compound	space group	case	method	remark	result
tetragonal FeSn2	I4/mcm, tetragonal	(101) surface, 6.1 Å film	DFT (LDA)	not the ground state	net magnetization 0.6 Bohr magnetons per atom
wurtzite AlN	P6_3mc, hexagonal	neutral N_i center, 36-atom cell	DFT (PBEsol)	-	total magnetic moment per cell 1 μB; maximum local spin moment 0.280 μB
PtPdGeSi	Pmn21	Ga substituting for Ge, 25% Ga	DFT (r2SCAN)	-	DOS within ~0.4 eV of EF 0.238 states/eV per atom
cubic ZnCd3O4	Pm-3m, cubic	-	DFT (PBE)	-	E_f -1.0 eV atom⁻¹